Calculated properties

compound, symmetry, method, remark, result
NaDyTi2O6, Pmc21, r2SCAN, -, piezoelectric d coefficient for hydrostatic loading 17.9 pC/N; minimum principal strain per unit electric field along the polar axis -3.3 pC/N; largest shear piezoelectric strain constant 56.9 pC/N; k²_max (thickness-shear mode) 32.9 %
BaSb2Te2S2, P-1, r2SCAN, -, formation energy per atom -0.85 eV per atom
Sr2CuAsF2, P63/mmc, r2SCAN, -, volume 19.4 Å³/atom
Dy4RhAl, F-43m, r2SCAN, -, formation energy per atom -0.57 eV per atom
Cu2ZrCl6, C2/m, HSE06, -, calculated smallest direct gap 3.29 eV
BaSnS2, P21/c, r²SCAN+rVV10, without LO-TO splitting, highest-frequency Γ mode without LO–TO splitting 291 cm-1
ZrP2O6, R-3, vdW-DF3-opt2, -, magnetic moment 0.00 μB/atom
Li2NiCuP2, P-4m2, PBEsol, -, magnetic moment 0.00 μB/atom